When an O atom (neighbours Ga at 1.83 Å (which has 5 O), Zn at 1.90 Å (4 O), Zn at 1.91 Å (4 O)) in InGaZnO4 in a low-density amorphous state at 5.53 g/cm³ (pristine, quenched model 7) is calculated with r2SCAN (remark: not checked against measurements; a learned potential made the glass), the initial-state O 1s binding energy relative to the average for oxygen in the defect-free film is -0.47 eV. We ran r2SCAN+rVV10 on TiCl4 on hydroxylated α-Al2O3(1-102) (4.1 terminal OH, 4.1 bridging OH per nm²) (undissociated, 0.82 molecules/nm²) (remark: not checked against measurements; a bond of the surface opens) and found that its energy of adsorption, negative when adsorption is favorable is -2.59 eV. When an O atom (bonded to 1 Ga and 3 Zn; 3.40 Å from the defect) at an O vacancy holding one H (charge -1; as H on metal; the missing O was bonded to 3 In; nearest metals In at 1.4 Å, In at 2.1 Å, In at 2.3 Å, Zn at 2.9 Å and Zn at 3.3 Å) in amorphous In-Ga-Zn-O (In:Ga:Zn = 4:2:3) is calculated with r2SCAN (remark: not checked against measurements; a learned potential made the glass; it may ionize in a larger cell; metals trap two of the electrons, and in HSE06 such forms are almost never as stable as charge +1; without the cell's charged background, about 0.2 eV higher per unit of positive charge; with the core hole its sign may differ), the initial-state O 1s binding energy relative to the average for oxygen in the defect-free film is -0.02 eV and the initial-state O 1s core-level binding energy shift relative to the same atom in the defect-free structure is -0.02 eV. We ran ωB97M-V//ωB97X-D3(BJ) on the gas-phase dissociation VO(OMe)2⁻ → V(OMe)2 + O⁻ (remark: not checked against measurements; unsure, as CCSD(T) disagrees) and found that its 0 K dissociation energy is 5.54 eV. When an In atom (bonded to 6 O at 2.12 to 2.44 Å) in am-In2O3 (pristine, quenched model 3) is calculated with LAK on r2SCAN geometries (remark: such values missed their lab check, which had only other elements; a learned potential made the glass), the nuclear quadrupole interaction constant C_Q(¹¹⁵In) is 196 MHz. We ran r2SCAN-D4//ωB97X-D3(BJ) on the gas-phase dissociative ionization e⁻ + TMDSO → CH3SiH(O)CH3 + SiHMe2⁺ + 2 e⁻ (parent molecule: 1,1,3,3-tetramethyldisiloxane) (remark: not checked against measurements) and found that its thermodynamic energy threshold E_thr at 0 K is 12.27 eV. We ran r2SCAN on HSE06 geometries on a Cr_Ga center in β-Ga2O3 in C2/m, no. 12 (charge 0, spin 3/2, on the Ga site with 6 O at a mean 2.00 Å, about Cs symmetry, nucleus: Ga with 4 O at 1.83 to 1.86 Å, 3.3 Å from the atom with the most spin) (remark: the isotropic part lacks core polarization; in a test radical the isotropic part was over 25% off the all-electron value) and found that its A_iso(⁶⁹Ga) is 11.7 MHz and its b(⁶⁹Ga) (axial hf term, A∥ = a + 2b) is 0.78 MHz. We ran HISS on hydrogen interstitial (H_i) in a-In-Ga-Zn-O with In:Ga:Zn = 2:1:1 (model 3 (171 atoms/cell)) (remark: a learned potential made the glass; not checked against measurements) and found that its conduction band minimum minus the (+1/-1) transition level from the lowest formation energy over sites in each charge state (only the hydride included for -1) is -0.75 eV and its E_c − E(+1/-1), lowest-energy site for each charge state is -0.58 eV. When CF2 adsorbed on bare Cu2O(111) (coverage 0.81 per nm², intact) is calculated with r2SCAN+rVV10 (remark: at best metastable, as a reacted form is lower in r2SCAN+rVV10), the shortest C_ads–Cu_surf bond distance is 1.88 angstrom and the largest Δd(C-F) on adsorption is 0.031 angstrom. We ran r2SCAN+rVV10 on AlMe3 adsorbed on bare cubic TaN(100), distorted (undissociated, 0.65 molecules/nm²) (remark: this method missed its lab check; the thin slab distorts; the surface is metastable, as it has a lower form) and found that its adsorption energy relative to ½ Al2Me6 is -1.91 eV. We ran PBEsol on Hf0.5Zr0.5O2 with the monoclinic P21/c structure, Sr acceptors on 6.25% of the cation sublattice, O-site vacancies (3.12%) providing charge compensation (epitaxial constraint: polar phase (001), biaxial strain -2%, orientation of lowest energy for this phase, 1 SQS, Hf15Zr15Sr2O62) (remark: not checked against measurements) and found that its calculated electronic band gap (counting any defect levels) is 3.8 eV. We ran r2SCAN on diffusion of interstitial Mn in GaN (path: the lowest for long-range travel within one plane, charge +2) (remark: not checked against measurements) and found that its E_m is 1.45 eV. We ran CCSD(T)//ωB97X-D3(BJ) on the gas-phase electron-impact dissociative ionization e + GaH2(NH2) → GaH2⁺ + NH2 + 2e (remark: not checked against measurements) and found that its thermodynamic energy threshold E_thr at 0 K is 11.04 eV. When the dissociation of adsorbed Rh(CH2CHCH2)3 into adsorbed Rh(CH2CHCH2)2(CH2CHCH) and H on Rh(111) is calculated with r2SCAN+rVV10//rev-vdW-DF2 (remark: this method puts whole depositions too far uphill; the slab's lower magnetic state isn't used), the reaction energy for separately adsorbed reactants and products is -2.63 eV. We ran ωB97M-V//ωB97X-D3(BJ) on the gas-phase dissociation SiMe3Cl⁺ → SiMe2Cl + CH3⁺ (remark: not checked against measurements) and found that its 0 K dissociation energy is 4.00 eV. We ran ωB97M-V//ωB97X-D3(BJ) on the gas-phase dissociation TaEtCl3⁻ → TaCl3⁻ + C2H5 (remark: not checked against measurements; a ground state's spin is unsure) and found that its 0 K dissociation energy is 2.82 eV.